Computed values

According to PBEsol, a two-dimensional (2D) nanosheet of GeSe (both in-plane lattice constants changed by +2%) has an average nearest-neighbour interatomic distance of 2.498 Å, a distance between the outermost atomic planes of 2.602 Å, a shortest bond length from Ge to its first coordination sphere of 2.498 Å and a longest Ge bond length in the first coordination shell of 2.679 Å.
According to PBEsol, tetragonal Ru<sub>2</sub>SnPb<sub>3</sub>O<sub>9</sub> (space group P4/mmm) (biaxially strained by +4.5% in the (001) plane) has a N(E) within ~0.4 eV of E<sub>F</sub> of 0.526 states/eV per atom, a strain energy per atom of 48.08 meV per atom and a direction-averaged in-plane stress σ<sub>ip</sub> (positive for tension) of 8.039 GPa.
According to PBEsol, rhombohedral PbZrMn<sub>2</sub>O<sub>6</sub> (space group R3) has a heat of formation of -2.06 eV atom⁻¹.
At the PBEsol level, a two-dimensional (2D) nanosheet of V<sub>2</sub>S<sub>3</sub>Se shows a N(E) within ~0.2 eV of E<sub>F</sub> of 0.574 states/eV per atom, a spin polarisation near the Fermi level of -12.44 % and a max. atomic spin moment m<sub>s</sub> of 0.698 Bohr magnetons.
At the PET-OMat-S+D3(BJ) (machine-learned potential) level, tetragonal SnCdLi<sub>2</sub>S<sub>4</sub> (space group I-42m) shows a heat of formation of -0.96 eV atom⁻¹.
According to MACE-MPA-0 (machine-learned potential), Si2GeC (space group Cm) (+2% uniaxial strain along [010]) (remark: doubtful: it relaxed to a cell whose proportions differ from the given one's by over 8%) has a strain energy per atom of 1.766 meV per atom and a longitudinal stress in uniaxial tension (+) or compression (−) of 1.841 GPa.
At the MACE-MPA-0 (machine-learned potential) level, zincblende GeC (space group F-43m) (biaxially strained by +2% in the (001) plane) shows a volume per atom of 12.6 Å3/atom.
According to PBEsol, tetragonal Li<sub>4</sub>PH (space group I4<sub>1</sub>/a) has an ε<sub>s</sub> of 18.0.
According to PBE+D3(BJ), tetragonal Zn<sub>2</sub>HgPSb (space group P4mm) (remark: doubtful) has a N(E) within ~0.2 eV of E<sub>F</sub> of 0.342 states/eV per atom.
In experiments on GaAsO4 (P3121), the formation enthalpy is -240.6 kcal/mol (298 K). At the PBE+D3(BJ) level, alpha-quartz-type GaAsO<sub>4</sub> (remark: doubtful: it includes the strain energy of another functional's geometry) shows a heat of formation of -1.40 eV atom⁻¹.
At the PBEsol level, a two-dimensional (2D) nanosheet of ScGe<sub>2</sub>SbSe<sub>5</sub> (both in-plane lattice constants changed by -3%) (remark: doubtful) shows a conduction band minimum below the vacuum level of 4.00 eV.
At the Tersoff (force field) level, GeSi5 (space group I-4m2) (-1.5% biaxial strain in the (110) plane) shows a volume per atom of 20.1 Å3/atom.
According to PBE+D3(BJ), AsSbSe2Te (space group R3m) has a second-order elastic constant C<sub>33</sub> of 50.41 GPa, a second-order elastic constant C<sub>44</sub> of 35.85 GPa and a Poisson's ratio from the Hill-averaged bulk and shear moduli of 0.238.
According to PBEsol, rhombohedral HfNiO<sub>3</sub> (space group R3c) has a magnetic moment of 0.00 μ_B/atom.
At the PW91 level, trigonal MnCrBa<sub>2</sub>O<sub>6</sub> (space group P-3m1) shows a N(E) within ~0.2 eV of E<sub>F</sub> of 0.479 states/eV per atom, a spin polarisation near the Fermi level of 78.12 % and a max. atomic spin moment m<sub>s</sub> of 2.181 Bohr magnetons.
According to HSE06, hexagonal PrLaCl<sub>6</sub> (space group P-6) (biaxially strained by +2.4% in the (0001) plane) has a max. atomic spin moment m<sub>s</sub> of 1.905 Bohr magnetons.
At the PBEsol level, layered perovskite Nb<sub>2</sub>Sr<sub>2</sub>O<sub>7</sub> (space group Cmc2<sub>1</sub>) shows an electron band mass of 0.90 m₀.
According to PET-OMat-S (machine-learned potential), orthorhombic Co<sub>4</sub>NbTi (space group Pmma) (biaxially strained by +1.6% in the (010) plane) has a volume per atom of 12.7 Å3/atom.
At the PBEsol level, tetragonal AlGaSc<sub>2</sub>N<sub>4</sub> (space group P4/mmm) shows a volume per atom of 10.2 Å3/atom.
At the PBE level, CdZnTe2 (space group P3m1) shows an electron band mass of 0.06 m₀.
At the PBE+D3 level, monoclinic Zn<sub>3</sub>Mg<sub>4</sub>O<sub>7</sub> (space group C2/m) (ordered C2/m structure with 43% unlike-atom pairs) (remark: doubtful: it includes the strain energy of another functional's geometry) shows a heat of formation of -2.14 eV atom⁻¹.
According to PBEsol, tetragonal AlRuLa<sub>2</sub>O<sub>6</sub> (space group I4/m) (biaxially strained by +0.75% in the (001) plane) has a N(E) within ~0.2 eV of E<sub>F</sub> of 0.427 states/eV per atom, a spin polarisation near the Fermi level of -82.75 %, a max. atomic spin moment m<sub>s</sub> of 0.705 Bohr magnetons, a strain energy per atom of 1.368 meV per atom and a direction-averaged in-plane stress σ<sub>ip</sub> (positive for tension) of 2.470 GPa.
At the GFN1-xTB (tight binding) level, orthorhombic AlB<sub>3</sub>N<sub>3</sub>P (space group Pmm2) (external pressure of 4.5 GPa) shows a volume per atom of 10.8 Å3/atom.
At the PET-OMat-S (machine-learned potential) level, BC2N (space group Pmm2) (+1.5% uniaxial strain along [010]) shows a volume per atom of 6.0 Å3/atom.